LAK on r²SCAN geometries predicts that an O atom (bonded to 1 In and 2 Zn; 2.96 Å from the defect) at an O vacancy holding one H (charge +1; as H on metal; the missing O was bonded to 2 Ga and 1 Zn; nearest metals Ga at 1.7 Å, Ga at 1.9 Å, Zn at 2.3 Å, Ga at 3.6 Å and In at 3.8 Å) in a-InGaZnO$_{4}$ at a low density of 4.75 g/cm³ (remark: such values missed their lab check; a learned potential made the glass) has a ¹⁷O C_Q of 5.09 MHz.